Computed values

Calculations on the orthorhombic BaPd (010)/cubic BeS (110) interface with r2SCAN+rVV10 (remark: this method failed a lab check: work of separation) yield a work of separation of 0.429 J/m^2.
With r2SCAN+rVV10 with HSE06 band edges, we obtain for monoclinic TaSb2 (20-1)/monoclinic Bi2O3 (010) (remark: this method failed a lab check: a barrier's change between two metals on one substrate) an n-SBH of 1.08 eV and a p-SBH of 1.98 eV.
Calculations on the fcc Cu (100)/anticotunnite Cs2S (100) interface with r2SCAN+rVV10 yield a closest atomic contact across the interface of 3.27 Å and an interface dipole Δ of 2.10 eV.
With HSE06 + SOC, we obtain for the Mg0.125Zn0.875Se/Zn0.5625Mg0.4375S0.6875Se0.3125 heterojunction, pseudomorphic on GaAs(001) a ΔEc (second layer relative to the first layer) of 0.208 eV, a ΔEv (first layer relative to the second layer) of 0.623 eV, a calculated energy gap of the first layer of 2.42 eV and a calculated energy gap of the second layer of 3.25 eV.